| formula | theory | remark | BDE at 0 K [eV] |
|---|---|---|---|
| gas-phase dissociation As(NEt2)2(OH) → As(NEt2)(OH) + NEt2 | B2GP-PLYP-D3(BJ)//ωB97X-D3(BJ) | not checked against measurements | 2.52 |